Simulation summary

* La$_4$C$_2$Cl$_5$ (space group Immm), r2SCAN structure, axes a < b < c: PBEsol (remark: without dispersion, so weakly bound layers or chains may lie too far apart) ballistic conductance per unit area across the (111) plane 0.184 ×10¹⁵ S/m²
* HfSb$_2$ (space group Pnnm), r2SCAN structure, axes c < a < b: LAK ballistic conductance per unit area across the (111) plane 0.0922 ×10¹⁵ S/m²
* CrB-type YSi (space group Cmcm): r²SCAN + SOC (remark: not checked against measurements) ballistic conductance per unit area across the (001) plane 0.693 ×10¹⁵ S/m², ballistic conductance per unit area across the (100) plane 0.189 ×10¹⁵ S/m², ballistic conductance per unit area across the (010) plane 0.282 ×10¹⁵ S/m², ballistic conductance per unit area across the (110) plane 0.208 ×10¹⁵ S/m², ballistic conductance per unit area across the (101) plane 0.534 ×10¹⁵ S/m², ballistic conductance per unit area across the (011) plane 0.656 ×10¹⁵ S/m²
* MoPt$_2$ (space group Immm): PBEsol (remark: not checked against measurements; the lattice has imaginary phonons at 295 K in one or more functionals) ballistic conductance per unit area across the (001) plane 0.628 ×10¹⁵ S/m², ballistic conductance per unit area across the (100) plane 1.25 ×10¹⁵ S/m², ballistic conductance per unit area across the (010) plane 0.772 ×10¹⁵ S/m², ballistic conductance per unit area across the (110) plane 1.11 ×10¹⁵ S/m², ballistic conductance per unit area across the (101) plane 1.21 ×10¹⁵ S/m², ballistic conductance per unit area across the (011) plane 0.744 ×10¹⁵ S/m²